Computed values

[LAK on r2SCAN geometries] amorphous form of InGaZnO4, O atom (bonded to 1 In, 1 Ga and 2 Zn; 3.94 Å from the defect) at an O vacancy (charge 0; the missing O was bonded to 1 In, 1 Ga and 1 Zn; nearest metals In at 1.6 Å, Ga at 1.6 Å, Zn at 2.7 Å, Zn at 3.1 Å and Ga at 3.4 Å) (remark: such values missed their lab check; a learned potential made the glass; the sign means little, as η is near 1): ¹⁷O quadrupolar coupling constant C_Q = -3.18 MHz
[CCSD(T)//PBE0-D3(BJ)] gas-phase reaction TeH(NHtBu) → TeH + NHtBu (remark: not checked against measurements; spin-orbit coupling is treated only roughly): bond strength as the dissociation enthalpy at T = 298 K = 196.1 kJ mol⁻¹
[HSE06 at r2SCAN's lattice] 4H-SiC (space group #186), hydrogen–magnesium complex (H(i)–Mg(Si)), 4H polytype, charge -1, Cs symmetry, local vibrational mode: the 3rd highest of 3, a bend or wag of H across its bond to C, in a phonon gap (remark: its lab check passed, but had no case like this): vibrational frequency in the harmonic approximation = 704 1/cm
[GGA-PBEsol] WSi2, step running along the [1-10] direction on the (110) facet, C11b structure, unreconstructed, one layer high, from the vicinal (3 3 -2) surface with terraces 11.7 Å wide, third lowest-energy edge termination in PBEsol at midway chemical potentials, whose least coordinated atom is W with 5 neighbours, with 1 fewer Si atom per period than the crystal and its terraces would have, for the W atom with 5 neighbours within 3.13 Å: atomic shift from the bulk-truncated position perpendicular to the vicinal plane (positive toward the vacuum) = -0.17 Å, average bond length change relative to bulk = -4.1 %, centre of gravity of the occupied d states referenced to the Fermi energy = -2.08 eV
[RPBE] C54-TiSi2, substitutional zinc on the titanium site (ZnTi) (remark: not checked against measurements): defect relaxation volume = 2.6 Å^3, formation energy sensitivity to equibiaxial tensile strain in the (001) plane, ∂E_form/∂ε = -10 meV/%, formation energy change per unit tensile strain under [100] uniaxial stress = 21 meV/%
[HISS] a stack of SiO2 on relaxed Si0.25Ge0.75(001), interface 1 (remark: one small model of the interface; the alloy is an ordered stand-in; the same calculation in HSE06 missed its lab check): ΔE_v (Si0.25Ge0.75 VBM − a-SiO2 VBM) = 4.92 eV, CBO, CBM of a-SiO2 minus CBM of Si0.25Ge0.75 = 2.51 eV
[r2SCAN-D4//ωB97X-D3(BJ)] gaseous S(NH2)2, name: diamidosulfur (remark: not checked against measurements): IP_vert = 8.93 eV, adiabatic ionization potential = 7.86 eV
[B3LYP-D4/C-PCM] second intermediate in the aqueous cleavage of the Si-O bond of SiF3-OSi(OH)3 (a cluster model of SiO2) by HF with HCl, 3 further explicit waters, etchant at 1 mol/L, its parts already together, associative path; at this point: adduct: Si–O_LG distance (LG: leaving group) = 1.750 Å
[PBEsol at r2SCAN's lattice] alpha-Al2O3 (space group R-3c), C on O's site next to interstitial H, charge +1, C1 symmetry, local vibrational mode: the highest of 3, mainly a stretch of C-H: vibrational frequency in the harmonic approximation = 3036 1/cm
[r2SCAN+rVV10] Cl-covered Si(110), reaction GeH4(g) + Cl* → H* + GeH3Cl(g) (exchange with a surface group; the two bonds swap partners) at a surface Si atom, 1.25 nm² cell (remark: includes the strain of a crowded layer): zero-point correction to E_a from the adsorbed state = 0.01 eV, zero-point correction to E_TS, with the separated reactants as the zero of energy = 0.03 eV, change in the pre-reaction adsorption energy on including ZPE = 0.02 eV, ΔE_ZPE of the overall reaction, from separated reactants to separated products = 0.03 eV
[r2SCAN on HSE06 geometries] sinoite (Si2N2O), vacancy–oxygen complex (VN–ON), charge -1, spin 1/2, about C1 symmetry, nucleus: Si with 1 O at 1.70 Å, 1 N at 1.88 Å and 2 Si at 2.25 to 2.36 Å, with the most spin (remark: the isotropic part lacks core polarization): ²⁹Si isotropic hyperfine coupling constant = -436 MHz, anisotropic ²⁹Si hyperfine constant b (A∥ = a + 2b) = -25.6 MHz
[RPBE on r2SCAN+rVV10 geometries] Au adatom on free-standing graphene with a divacancy having 4 edge C atoms substituted by O (remark: the same calculation in r2SCAN+rVV10 missed its lab check): E_b at the lowest-energy site, relative to the free atom (positive = bound) = 0.46 eV, transition-state energy relative to the isolated atom, for passage through the sheet = 1.63 eV, energy of the lowest-energy site referenced to the adatom on the pristine sheet = -0.67 eV, relative energy of the pass-through transition state (zero: adatom on pristine sheet) = 1.42 eV
[CCSD(T)-corrected RPA+rSE//r2SCAN+rVV10] EtOH adsorbed on amorphous SiO2 with 4.1 Si-CH3 per nm², molecular adsorption, coverage 0.69 nm⁻² (remark: not checked against measurements; one small patch, and a learned potential made the glass): E_slab+ads − E_slab − E_ads,free = -0.44 eV
[r2SCAN-D4//ωB97X-D3(BJ)] gas-phase dissociative ionization e⁻ + WCl5(NCMe) → WCl5⁺ + MeCN + 2 e⁻, NCMe: acetonitrile (remark: not checked against measurements): E_th (thermochemical, 0 K) = 9.19 eV
[r2SCAN+rVV10//rev-vdW-DF2] BCl3* → BCl2* + Cl* on W(110) (remark: the same calculation in rev-vdW-DF2 missed its lab check): E_TS − E_IS, with the adsorbed reactant as initial state = 0.12 eV, transition-state level on the energy profile, with the gas-phase reactant as zero = -2.27 eV
[r2SCAN+rVV10] amorphous Si3N4 surface with 4.3 NH2 nm⁻² and 4.3 NH nm⁻², reaction SiH2I2 → SiH2I* + I*, 1.16 nm² surface unit cell (remark: one patch of a glass that a learned potential made; the slab has a lower form): Si-N distance at the transition state (a bond that the reaction forms, shorter of two) = 2.37 Å, Si-N distance at the transition state (a bond that the reaction forms, longer of two) = 2.88 Å, d_TS(Si–I) of the bond cleaved in the reaction = 2.56 Å, lower bound on the magnitude of the imaginary vibrational frequency at the transition state = 59 1/cm